DFT results

Within DFT (LDA), the (100) surface of Be2SnSiP4 [I-4] (13.1 Å film) is found to have an ionization potential of 5.01 eV.
The (001) facet of monoclinic ordered Ga0.5Al0.5P [P21/m] (6.4 Å thick) was studied in DFT (LDA), where its ionization potential equals 5.80 eV.
hexagonal Mo4Ni3 [P6/mmm] was studied in SevenNet-0 (machine-learned potential), where its formation enthalpy equals -0.15 eV/atom.
A neutral aluminum vacancy (VAl) (site 2 of 2) in orthorhombic ordered Nb3In0.25Al0.75 [Pmmm] (32-atom simulation cell) was studied in DFT-r2SCAN, where its avg. 1NN radial relaxation around the defect (+ outward, − inward) equals 0.011 Å and its displacement d_max of the most displaced host atom equals 0.040 Å.
Within r2SCAN+SOC, molybdenum at the scandium position (MoSc) in rock-salt scandium monoselenide (on 1 of 16 sublattice sites) is found to have a density of states within about 0.4 eV of the Fermi energy of 0.600 states/eV per atom.
Zinc at the indium position (ZnIn) in tetragonal Ti3Cu4In [P4/mmm] (on 1 of 4 sublattice sites) was studied in DFT-PBEsol, where its density of states within about 0.4 eV of the Fermi energy equals 0.879 states/eV per atom, its electron spin polarization in an energy window around E_F equals 5.99 %, its total spin moment per cell equals 6.951 μ_B and its maximum local spin moment equals 0.686 μ_B.
tetragonal Pb3Sn2SSe4 [I4/mmm] was studied in DFT (LDA), where its calculated E_g equals 0.00 eV.
orthorhombic Mg4CuSe5 [Immm] was studied in PBEsol+DMFT, where its largest long-lived d-shell local moment in the paramagnetic state equals 0.038 μ_B, its maximum instantaneous local moment of a d shell equals 0.427 μ_B and its mass enhancement factor equals 1.014.
Within DFT-PBEsol, double perovskite MgNd2TiO6 is found to have a maximum local spin moment of 2.860 μ_B.
Within rVV10, chlorine at the sulfur position (ClS) (site 3 of 3) in monoclinic ordered TiPtS1.5Se2.5 [Pm] (doped with 16.7% chlorine) is found to have a density of states within about 0.4 eV of the Fermi energy of 0.447 states/eV per atom.
The (110) facet of tetragonal Y2NiZn [P4/mmm] (9.7 Å thick) was studied in DFT-PBEsol, where its specific surface energy equals 1.18 J m⁻².
Within PET-OMat-S (machine-learned potential), a neutral nickel vacancy (VNi) (site 1 of 4) in tetragonal Fe2RhNi9 [P4/mmm] (48-atom simulation cell, with respect to the elemental phases) is found to have a formation energy E_f of 1.40 eV.
Within DFT-r2SCAN, trigonal AuCu5Sn4Bi2 [P3m1] is found to have an a-axis length of 4.267 Å and a c-axis lattice parameter of 15.46 Å.
orthorhombic Pb2GeSe4 [Ama2] was studied in DFT-r2SCAN, where its electron effective mass equals 0.41 m0.
Within DFT-r2SCAN, phosphorus at the tin position (PSn) (next to 2 Si and 2 Sn) in orthorhombic Sn3Ge8Si [Pmm2] (on 1 of 12 sublattice sites) is found to have a substitution energy E_sub of 0.05 eV.
tetragonal W5Mo4 [I4/mmm] was studied in EAM (force field), where its volume equals 15.8 Å^3/atom.
Within DFT-PBEsol, a (110)-oriented slab of RbScO2 (approximately 10 Å thick, indexed in the ordered unit cell, with Cs on the outermost Rb sites) is found to have an average nearest-neighbor distance of 2.158 Å, a separation of the outermost nuclei along the surface normal of 9.064 Å and a minimum distance d_min from a substitution site to any atom in the rest of the slab of 2.982 Å.
The (11-20) surface of BaZn2Sb2 [P-3m1] (9.1 Å film) was studied in DFT-HSE06, where its CBM depth below vacuum equals 2.60 eV.
Within DFT-HSE06, orthorhombic FrRb4H5 [Immm] is found to have an a-axis length of 4.322 Å, a b of 6.166 Å and a c-axis lattice parameter of 21.69 Å.
tetragonal SrLa4 [I4/mmm] was studied in PET-OMat-S (machine-learned potential), where its wavenumber of the lowest-lying optical phonon at the Brillouin zone centre (negative if imaginary) equals 35.74 cm^-1.
Within DFT-PBEsol, the (001) facet of orthorhombic MnAl2Ge [Cmcm] (7.9 Å thick) is found to have a net spin moment of 0.10 μB per atom.
monoclinic Ti2V3Si4 [P21/c] was studied in WC (remark: doubtful: it includes the strain energy of another functional's geometry), where its formation enthalpy equals -0.77 eV/atom.
Within DFT-r2SCAN, the (110) facet of tetragonal ZrPt8 [I4/mmm] (11.9 Å thick) is found to have a specific surface energy of 1.88 J m⁻².
orthorhombic La5Ga2 [Ibam] was studied in r2SCAN+SOC (remark: doubtful: it includes the strain energy of another functional's geometry), where its formation enthalpy equals -0.39 eV/atom.